Calculated properties

[HSE06@PBE] orthorhombic Mg2Cd3ZnTe6 (C222): theoretical E_g = 1.99 eV
[PBEsol] cubic CeOSe (F-43m): crystal density = 6.461 g cm⁻³, mean nearest-neighbor separation = 2.697 Å, a = 6.229 Å, average distance from the Se site to its 4 nearest neighbors = 2.697 Å
[PBE] TiAl (P-6m2), +1.6% biaxial strain in the (11-20) plane, other dimensions held: average DOS within approximately ±0.2 eV of the Fermi level = 1.284 states/eV per atom, mean magnitude of the group velocity on the Fermi surface = 2.876 10⁵ m/s, strain energy per atom = 5.585 meV atom⁻¹, mean in-plane stress (negative in compression) = 3.658 GPa
[LDA] tetragonal Zr2CN (P4/mmm), uniaxial strain ε = +1.5% along [100] (remark: doubtful: it includes the strain energy of another functional's geometry): strain energy per atom = 6.208 meV atom⁻¹